Computed values

Compound	System	Theory	Remark	Absolute IR intensity A per cell (E-field perpendicular to the surface) [km/mol]
OH-terminated α-cristobalite SiO₂(101) with 4.9 single Si-OH groups per nm²	band of the symmetric Ga-C stretch of CH3 bonded to Ga (mixed with the motion of the slab's own bonds; 2 modes per cell) at the reacting site after the step O-H* + GaMe3 → O-GaMe2* + CH4, 1.6 nm² cell	r2SCAN+rVV10	not checked against measurements; the product may have lower forms; less sure, as it couples to atoms that were held	8.5